monoclinic ordered Ba₀.₅Sr₁.₅SnO₄ [Cm, #8] by LDA -> calculated band gap 2.7 eV
monoclinic RhNbO₄ (0 1 0) surface [P2/c, #13], film 17.1 angstroms in thickness by HISS -> calculated band gap 3.1 eV
tetragonal AgZnTe₂ (1 1 0) surface [I4̄2d, #122], film 8.8 angstroms in thickness by vdW-DF2 -> calculated band gap 0.0 eV
YFe4Si2 [P42/mnm] by HSE -> calculated band gap 0.0 eV